Crystal  Symmetry  System  Method  Remark  Result
(1 1 0)-oriented LaPt surface  Fm-3m  film thickness 12.6 Å  r2SCAN  -  E$_{vac}$ − E$_F$ 3.12 eV
Ba$_2$CdF$_2$Se$_2$  P-4m2  $\mathrm{S_{F}}$ center (site 1 of 2), site fraction 1/8  LDA  -  cell spin magnetic moment 0.913 Bohr magnetons; largest single-site spin moment (m$_{max}$) 0.237 Bohr magnetons
CaYNi2As2  P-3m1  -  HSE03  -  density of states within about 0.4 eV of the Fermi energy 0.306 states/eV per atom
Mn$_2$S$_8$TiV  P-1  -  HSE06  doubtful: it includes the strain energy of another functional's geometry  ΔH$_f$ -0.88 eV per atom
K2NiF4-type F$_4$K$_2$Zn  -  neutral $\mathrm{V_{Zn}}$ center, 35-atom supercell, elemental reference states  HSE06  doubtful: it includes the strain energy of another functional's geometry  E$_f$ 9.98 eV
(1 0 0)-oriented Cu$_2$InSc$_2$ surface  P4/mbm  film thickness 3.6 Å  r²SCAN+D3(BJ)+SOC  -  specific surface energy 1.77 J m-2
(1 1 0)-oriented AuHfPd$_2$ surface  P4/mmm  film thickness 9.7 Å  r²SCAN+SOC  -  density of states within about 0.2 eV of the Fermi energy 0.400 states/eV per atom
Se$_2$Te$_2$TiZr  P3m1  neutral $\mathrm{Te_{Se}}$ center (next to 3 Zr), 24-atom supercell, elemental reference states  rev-vdW-DF2  -  E$_f$ 0.80 eV
Ag$_2$Al$_7$La$_3$  R-3m  neutral $\mathrm{V_{Al}}$ center (6-fold site), 48-atom host supercell  r2SCAN  -  density of states within about 0.4 eV of the Fermi energy 0.431 states/eV per atom
β-OsP4  P-1  (001) surface, 11.7 Å film  HISS  -  electron affinity (EA) 4.37 eV
(10-10)-oriented Ag$_3$Ca$_2$Mg surface  P-3m1  film thickness 8.7 Å  BEEF-vdW  -  calculated band gap E$_g$ 0.00 eV
Ag2SnSe3  Cm  neutral Se vacancy (next to 2 Ag and 2 Sn), 36-atom cell, from the pure elements  r²SCAN+D3(BJ)-ATM  -  E$_f$ 1.81 eV
LaNa$_5$O$_{16}$W$_4$  I4$_1$/a  $\mathrm{Hg_{Na}}$ center (6-fold site), site fraction 1/10  r2SCAN  -  cell spin magnetic moment 1 Bohr magnetons; largest single-site spin moment (m$_{max}$) 0.284 Bohr magnetons
(0 1 0)-oriented Ca$_2$GeS$_4$ surface  Fddd  film thickness 12.1 Å  HISS+SOC  doubtful: it includes the strain energy of another functional's geometry  specific surface energy 0.63 J m-2
AuCr$_4$InS$_8$  F-43m  -  AM05  -  largest single-site spin moment (m$_{max}$) 3.064 Bohr magnetons
Mg2CdZn4O7  R3m  -  rMS-RPBEl  -  calculated width of the largest electronic gap close to E$_F$ 0.731 eV; calculated gap between the highest occupied and lowest unoccupied levels 0.731 eV
rhombohedral BaTiO3  R3m  Pt substituting for Ti, 1 in 9  PET-OMat-S (machine-learned potential)  -  ΔE$_{sub}$ 8.06 eV
Al$_3$CuNi  Cmcm  -  PBEsol  doubtful: the cell and its end members may not have kept one structure  formation energy referenced to the I4/mmm phases of Ni$_2$Al$_3$ and Cu$_2$Al$_3$ 23.85 meV/atom
Ag5Al  P-62m  (10-10) surface, 8.6 Å film  r2SCAN  -  mean distance to the closest neighbouring atom 2.756 Å; slab thickness between the outermost nuclei 7.101 Å; shortest nearest-neighbor distance 2.694 Å
(0 1 0)-oriented CoSiTi surface  P2$_1$/m  film thickness 7.3 Å  HSE06  -  E$_{vac}$ − E$_F$ 4.57 eV
Cd$_4$S$_3$Te  Cm  -  Stillinger-Weber (force field)  -  average volume per atom 26.9 Å³ per atom
Bi$_2$MnTe$_4$  P-1  neutral $\mathrm{V_{Bi}}$ center (7-fold site), 28-atom supercell, elemental reference states  r²SCAN+rVV10  not the ground state; doubtful: it includes the strain energy of another functional's geometry  E$_f$ 1.92 eV
AgCa$_3$Pd$_2$  P4/mmm  neutral $\mathrm{V_{Pd}}$ center, 24-atom host supercell  HSE06  -  density of states within about 0.4 eV of the Fermi energy 0.351 states/eV per atom
CoNi$_2$Zn  I4/mmm  -  MACE-MPA-0 (machine-learned potential)  -  single-crystal elastic constant C44 104.8 GPa; Poisson's ratio from the Hill-averaged bulk and shear moduli 0.318; v$_L$ (polycrystal) 5.566 km s⁻¹; aggregate shear-wave velocity V$_S$ 2.876 km s⁻¹; Debye temperature from elastic constants 423.5 K
GeMoSi$_3$W  P4/mmm  neutral $\mathrm{V_{Ge}}$ center, 48-atom supercell, elemental reference states  PBEsol  -  E$_f$ 2.26 eV
(10-10)-oriented MoSb$_2$Y$_6$ surface  P-62m  film thickness 14.0 Å  LDA  -  E$_{vac}$ − E$_F$ 3.20 eV
AsPt$_5$Zr  P4/mmm  $\mathrm{Sn_{As}}$ center, site fraction 1/4  r²SCAN+D3(BJ)  -  ΔE$_{sub}$ -0.23 eV
Ag$_8$Ir  I4/mmm  neutral $\mathrm{V_{Ag}}$ center (next to 10 Ag and 2 Ir), iridium-rich, 27 atoms/cell  PBEsol  -  E$_f$ 1.51 eV
Lu2Si2O7  C2/m  Cr substituting for Si, 1 in 6  PBEsol  -  calculated gap between the highest occupied and lowest unoccupied levels 1.403 eV
Ag$_2$Al$_2$La  P4/nmm  neutral $\mathrm{V_{Al}}$ center (5-fold site), 40-atom host supercell  HSE06  -  density of states within about 0.4 eV of the Fermi energy 0.497 states/eV per atom
(1 0 0)-oriented Ba$_2$Bi$_2$S$_5$ surface  C2/m  film thickness 11.8 Å  r2SCAN  -  calculated minimum vertical band gap 1.568 eV
(1 0 0)-oriented Fe$_4$Pd$_3$Pt$_2$ surface  C2/m  film thickness 12.0 Å  r2SCAN  -  specific surface energy 2.07 J m-2